Computed values

Formula, Case, Method, Remark, Bader atomic charge of Hf [e], Summed ligand Bader charge [e], Outward shift of the Hf atom [Å], Length of the shortest bond between Hf and a surface atom [Å], "Remaining surface coordination of the Hf atom, ligands excluded"
"HfO₂(1̄11) (monoclinic, fluorinated surface, 18.3 F/nm²)", "top Hf atom (originally bonded to 6 F; already out on the surface, 6.3 Å from its lattice site) carrying 4 Cl (the surface has 4 F fewer), in a rebuilt form of the surface, 1.31 nm² cell", r2SCAN+rVV10, "a state may be metastable; includes a rearrangement of the surface; the surface has many rebuilt forms, and lower ones may exist; the surface is metastable, as it has a lower form", 2.56, -2.42, -0.23, 2.14, 2
HfF₄ (1̄11) surface, "top Hf atom (originally bonded to 6 F) carrying 1 NMe2 (the surface has 1 F fewer), 1.78 nm² cell", r2SCAN+rVV10, -, 2.75, -0.44, 0.03, 2.09, 4